Computed values

Rb2SrCdAs2 [No. 115]
functional: DFT-r2SCAN
calculated maximum gap around the Fermi energy: 0.858 eV
calculated E_LUMO − E_HOMO: 0.858 eV

Ga8N2AsP3Sb2 [C2]
functional: DFT-r2SCAN
calculated Eg: 1.06 eV

HfSnS2Se2 [No. 12], substitutional Br on the S site (next to 3 Sn), 1 in 8
functional: rVV10
remark: doubtful: it relaxed to a cell whose proportions differ from the given one's by over 8%
substitution energy E_sub: -0.38 eV

Pb2As3O6Br [No. 11]
functional: r2SCAN0
calculated maximum gap around the Fermi energy: 5.426 eV
calculated E_LUMO − E_HOMO: 5.426 eV

ScRhPtIn, (100) film, about 11 Å thick, with Cd for the outermost In
functional: DFT-HSE06
calculated Eg: 0.00 eV

Rb2BaCd2Se4 [No. 12]
functional: DFT-r2SCAN
volume: 34.1 A^3/atom

Zn4SSe3 [No. 8], neutral Se-site vacancy (site 3 of 3), 32-atom cell, from the pure elements
functional: PET-OMAD-S (machine-learned potential)
formation energy: 3.37 eV

AgAlSiS4 [No. 82], substitutional Sn on the Al site, 1 in 5
functional: DFT-PBEsol
total spin magnetic moment of the cell: 0.996 μB
maximum local spin moment: 0.186 μB

InGaAs2(11-20) surface [No. 166], 5.8 Å film
functional: r2SCAN+SOC
vacuum work function: 4.40 eV

alpha-HgS
functional: HISS
calculated maximum gap around the Fermi energy: 2.687 eV
calculated E_LUMO − E_HOMO: 2.687 eV
experiment: band gap 2.0 eV (red form)

W4Mo3(110) surface [No. 12], 8.6 Å film
functional: DFT-HSE06
vacuum work function: 4.57 eV

InGaAlAs3(11-20) surface [No. 156], 10.3 Å film
functional: DFT-PBEsol
electron affinity: 4.30 eV

SrCa2Nb3O9 [P-3m1]
functional: DFT-r2SCAN
volume: 12.9 A^3/atom

MnFe4Ni [No. 38]
functional: MEAM (force field)
volume: 11.8 A^3/atom

L10 VIr, substitutional Cu on the Ir site, 1 in 16
functional: DFT-r2SCAN
a: 2.730 Å
cell parameter along the c axis: 3.648 Å
ΔV_atom/V_atom: -0.402 %

BaAg2SiSTe3 [Cm]
functional: DFT-r2SCAN
a: 9.141 Å
lattice parameter b: 10.43 Å
cell parameter along the c axis: 6.654 Å